Computed values

| formula | symmetry | system | method | remark | result |
|---|---|---|---|---|---|
| RhF3 adsorbed on Si-terminated MnP-type RhSi(011) (axes b < a < c) | - | - | rev-vdW-DF2 | - | d_min(Rh–Si), adsorbate Rh to surface Si 2.49 Å; shortest bond from adsorbate Rh to surface Rh 2.79 Å; d_min(F–Si), adsorbate F to surface Si 1.71 Å; longest Rh-F bond length in the adsorbate 2.12 Å |
| extra indium atom in H-free silicon oxycarbide glass containing 9% C | - | charge 0, mean over cells' lowest sites | DD-PBE0 on r²SCAN geometries | not checked against measurements; the glass is a bond-switching model; charge or spin leaves the guest in some cells | solution energy relative to a free indium atom -0.54 eV |
| bare Ru(0001) | - | C atom (in C5H7O2; bonded to O and 2 C, and to Ru of the surface) of the adsorbed product of the step Cu(acac)2 → Cu(acac)* + acac*, coverage 0.99 per nm² | RPBE ΔSCF on r²SCAN+rVV10 geometries | its lab check passed, but had no case like this; the product may have lower forms | C 1s binding energy (referenced to the Fermi level, calibrated to one measured line) 285.88 eV |
| shorted GaN thin-film capacitor (wurtzite structure, (0001) orientation) with ZrB2(0001) electrodes terminated by boron | - | 8 cation planes thick, AlB2-type ZrB2 strained to fit the film, abrupt single-domain model | r²SCAN+rVV10 | not checked against measurements; a band edge is near the Fermi level in r2SCAN+rVV10, so carriers may spill into the film | polarization along the film normal for the mid-film geometry at zero electric field, with respect to the layered hexagonal structure 136.8 μC cm⁻² |
| amorphous SiO2 surface with an OH density of 4.1 nm⁻² | - | pentanenitrile adsorbed, 1.45 nm² cell | transition-state theory on r²SCAN+rVV10 | not checked against measurements; one patch of a glass that a learned potential made; the slab has a lower form | Arrhenius Ea for molecular desorption at 250 °C 1.14 eV; log10 of the frequency factor for molecular desorption in s⁻¹ at 250 °C 18.2; log10 k_des (k_des in s⁻¹) for desorption of the intact molecule at 150 °C 4.6; log10 k_des (k_des in s⁻¹) for desorption of the intact molecule at 250 °C 7.2; log10 k_des (k_des in s⁻¹) for desorption of the intact molecule at 350 °C 9.0; log10 k_des (k_des in s⁻¹) for desorption of the intact molecule at 450 °C 10.2 |
| gaseous RhFCl2⁺ | - | cation of: dichlorofluororhodium | ωB97M-V//ωB97X-D3(BJ) | a ground state's spin is unsure | ground-state multiplicity 4 |
| Rh | Fm-3m | lanthanum on a lattice site | r²SCAN | not checked against measurements | impurity formation energy of La with μ_La = E_bulk(La) 0.39 eV |
| Si2N2O | Cmc21 | F on O's site next to O on N's site, charge -2, atom: F with 1 Si at 1.81 Å, part of the defect | PBEsol ΔSCF on r²SCAN geometries | such values missed their lab check, which had only other elements | F 1s binding energy minus that of fluorine substituting for oxygen in charge state +1 -6.30 eV |
| bare W(110) | - | bis(tert-butylimido)bis(dimethylamido)molybdenum adsorbed on a full inhibitor layer of ethanol (bound by EtOH → C2H5O* + ½ H2; 6.7 per nm²), less one molecule per cell,, 1.48 nm² cell | rev-vdW-DF2//r²SCAN+rVV10 | not checked against measurements; the reference layer relaxed to a lower form | non-dissociative adsorption energy (negative if bound) -0.70 eV |
| the first transition state in the aqueous cleavage of the Si-Si bond of Si(OSiH3)(SiH3)(OH)-SiH3 (a cluster model of silicon with oxygen) by HF2⁻ | - | 3 further explicit waters, etchant at 1 mol/L, associative path; at this point: Si-F forms and 2 H transfers | B3LYP-D4/C-PCM | - | length of the Si–Si bond to the leaving group 2.342 Å; imaginary frequency magnitude 72 1/cm; length of the forming Si–F bond 2.143 Å; forming bond–leaving group bond angle 77 degrees |
| GaAs | F-43m | Fe on Ga's site at the Ga core of the 30° Shockley partial, Burgers vector 1/6⟨112⟩, line along ⟨110⟩, glide plane (111), core structure: glide set, with its core atoms paired along the line, one defect per 16.0 Å of line | r²SCAN | not checked against measurements | ε(0/-1) − E_VBM in the bulk 0.48 eV |
| tetragonal TaRu | - | r2SCAN structure | PBEsol | the lattice has imaginary phonons at 295 K in one or more functionals | ρλ along the a axis at constant λ 6.54 ×10⁻¹⁶ Ω m²; (ρ₀λ)_c, constant mean free path 4.88 ×10⁻¹⁶ Ω m²; ρλ (constant λ, from direction-averaged σ) 5.88 ×10⁻¹⁶ Ω m² |
| HfO2(-111) (monoclinic, clean surface) | - | ordered monolayer of the thiol C7H8S (R-SH → RS* + H*, R = benzyl, H* on a surface anion), 4.58 molecules per nm², 2 per cell | rev-vdW-DF2 | protons moved, so the layer isn't quite the equation's product | average number of bonds to the surface 1 per molecule; mean molecule–substrate sulfur–hafnium bond distance 2.70 Å |
| pristine Mo(110) | - | N atom (in C2H5N; bonded to 2 C, and to 2 Mo of the surface) of the adsorbed product of the step NMe2* → MeN=CH2* + H* (earlier: NMe2 is adsorbed alone), coverage 0.89 per nm² | r²SCAN+rVV10 | the product may have lower forms | minimum N–C bond length 1.45 Å; longest N–C bond length 1.46 Å; shortest N–Mo_surf bond distance 2.10 Å; maximum N–Mo bond distance to the substrate 2.20 Å; height relative to the topmost heavy atom of the surface before adsorption 1.7 Å |
| gaseous CoCl2(C2H4)⁻ | - | triplet, anion of: dichloro(ethylene)cobalt | ωB97X-D3(BJ) | - | Co–Cl distance (center to ligand) 2.268 Å; Co–C distance (center to ligand) 2.025 Å; C2H4-Co-Cl angle 119 degrees; Cl–Co–Cl angle 122 degrees |
| β-phase Si3N4(0001) with 6.0 nm⁻² OH and 6.0 nm⁻² NH, with 6.0 nm⁻² OH exchanged for F | - | reaction OH(surface) + 1/2 F2(g) → F(surface) + 1/2 O2(g) + 1/2 H2(g), 1.50 nm² cell | HSE06//r²SCAN+rVV10 | not checked against measurements; the starting surface has a lower form | mean differential reaction energy over the range from zero to this coverage -0.70 eV |
| SiBr3Cl on the Si-terminated C49-TiSi2(021) surface (a < c < b) | - | - | optB88-vdW//rev-vdW-DF2 | the same calculation in rev-vdW-DF2 missed its lab check on binding energies | G_ads (harmonic), 10 Pa, 200 °C 0.76 eV; G_ads (harmonic), 10 Pa, 300 °C 1.02 eV; G_ads (harmonic), 10 Pa, 400 °C 1.27 eV |
| substitutional N at the O site in amorphous InGaZnO4 | - | at an O site originally bonded to Zn at 1.97 Å, In at 2.06 Å, In at 2.20 Å, In at 2.21 Å | HISS | a learned potential made the glass; not checked against measurements, and a related check on crystals missed; a single hole may be bound too weakly; one site in one model | effective two-electron correlation energy (U_eff) 0.83 eV |
| amorphous indium gallium zinc oxide with an atomic ratio of In:Ga:Zn = 2:1:1 | - | Ga atom (bonded to 4 O; to 5 O without the defect; 2.47 Å from the defect) at interstitial H (charge +1; as a hydroxyl; nearest metals Zn at 2.4 Å, Ga at 2.5 Å, In at 2.7 Å, Zn at 2.8 Å and Ga at 3.1 Å) | LAK on r²SCAN geometries | such values missed their lab check; a learned potential made the glass; the sign means little, as η is near 1 | ⁷¹Ga quadrupolar coupling constant C_Q 18.3 MHz |
| C2H4 adsorbed on Si-terminated ZrSi2(021) (axes c < a < b) | - | - | detailed balance with unit sticking on optB88-vdW//rev-vdW-DF2 | the same calculation in rev-vdW-DF2 missed its lab check on binding energies | common logarithm of the desorption rate coefficient k_des in s⁻¹ at 200 °C 4.9; common logarithm of the desorption rate coefficient k_des in s⁻¹ at 300 °C 7.0; common logarithm of the desorption rate coefficient k_des in s⁻¹ at 400 °C 8.4 |
| hydrogen-passivated silicon (001) 2×1 surface at +3.0% strain parallel to the surface | - | neutral C atom on Si's site, 2.51 nm² cell | r²SCAN+rVV10 | this method missed its lab check | energy of the atom in the sixth layer relative to the ninth layer -0.03 eV |
| layered hexagonal Al0.83Sc0.17N alloyed with Lu (8.33% of the cation sublattice), flat layers imposed | - | stress-free, one quasi-random Al36Sc8Lu4N48 cell | r²SCAN+rVV10 | not checked against measurements | relative energy (wurtzite phase = 0) 137.7 meV per formula unit |
| HF-mediated In–P bond scission in the InP model cluster In(OH)2(H2O)-PH2 in water | - | no further explicit waters, etchant at 1 mol/L, a path on which the metal first binds the new group | ωB97M-V/SMD//B3LYP-D4 | this method missed its lab check; the metal has fewer neighbors than in many solids, so may react far more easily than its film; the metal may hold too few waters; ωB97M-V's barriers on metals are below measured ones | ΔG‡ component at 25 °C from the electronic energy in vacuum 143.0 kJ mol⁻¹; implicit solvation contribution to the free energy barrier at 25 °C -23.9 kJ mol⁻¹; zero-point energy contribution to the Gibbs free energy of activation at 25 °C -15.3 kJ mol⁻¹; thermal enthalpy term in the activation free energy at 25 °C -1.3 kJ mol⁻¹; entropic contribution (−TΔS‡) to the Gibbs free energy of activation at 25 °C 2.6 kJ mol⁻¹ |
| gas-phase reaction Zr(iBu)4 → Zr(iBu)3 + iBu | - | - | a collision-limit estimate on r²SCAN-D4//PBE0-D3(BJ) | not checked against measurements | upper bound on log10(k∞/s⁻¹) at 200 °C -10.0; upper bound on log10(k∞/s⁻¹) at 300 °C -4.6; upper bound on log10(k∞/s⁻¹) at 400 °C -0.8 |